When orthorhombic niobium ruthenium iridium oxide (Nb2RuIrO8) [Imm2] (+1% (001) biaxial strain) is calculated with r²SCAN, the first-shell Nb bond distance (max.) is 2.073 Å and the lattice strain perpendicular to the (001) planes is -1.066 %.
We ran r²SCAN on monoclinic copper niobium oxide (CuNbO3) [P21/c] (+0.8% (100) biaxial strain) and found that its first-shell Nb bond distance (max.) is 2.205 Å and its lattice strain perpendicular to the (100) planes is -1.120 %.
We ran r²SCAN on orthorhombic Nb-Cr compound Nb5Cr [Cmmm] (+1% (001) biaxial strain) and found that its first-shell Nb bond distance (max.) is 3.485 Å and its lattice strain perpendicular to the (001) planes is -1.057 %.
When orthorhombic tantalum niobium boride (TaNbB3) [Amm2] is calculated with r²SCAN, the first-shell Nb bond distance (max.) is 2.559 Å.
We ran r2SCAN+D3(BJ) on Zr2NbReS8 [Imm2] (-1.5% uniaxial strain along [001]) and found that its first-shell Nb bond distance (max.) is 2.499 Å and its mean lateral strain ε_lat is 0.408 %.
When Nb5Ni [Cmmm] (-2% uniaxial strain along [001]) is calculated with r²SCAN, the first-shell Nb bond distance (max.) is 3.288 Å and the mean lateral strain ε_lat is 0.707 %.
We ran r²SCAN on monoclinic Nb-Co-Ni-Cu compound Nb4Co3Ni3Cu2 [Pm] (-1.6% (001) biaxial strain) and found that its first-shell Nb bond distance (max.) is 2.968 Å and its lattice strain perpendicular to the (001) planes is 1.342 %.
We ran r²SCAN on orthorhombic Nb-Mo compound Nb3Mo13 [Amm2] (-0.8% (001) biaxial strain) and found that its first-shell Nb bond distance (max.) is 2.771 Å and its lattice strain perpendicular to the (001) planes is 0.835 %.